First-principles data

aqueous cleavage of the Hf-O bond of Hf(OSiH3)2(OH)-OSiH3 (a cluster model of a silicate of Hf) by acid hydrolysis with H3O⁺, reactants plus 3 explicit H2O, etchant conc. 1 M, hydrolysis route / ωB97M-V/SMD//B3LYP-D4 (remark: this method missed its lab check; the metal has fewer neighbors than in many solids, so may react far more easily than its film; the metal may hold too few waters; ωB97M-V's barriers on metals are below measured ones; forms with a further bridge, which can be much lower, were left out) / ΔE‡_elec(gas) contribution to ΔG‡ (25 °C): 48.9 kJ mol⁻¹ / continuum solvation contribution to the Gibbs energy of activation at 25 °C: 6.0 kJ mol⁻¹ / ZPE contribution to ΔG‡ at 25 °C: -6.2 kJ mol⁻¹ / thermal enthalpy term in the activation free energy at 25 °C: -1.3 kJ mol⁻¹ / ΔG‡ − ΔH‡ at 25 °C (entropic term, −TΔS‡): 8.9 kJ mol⁻¹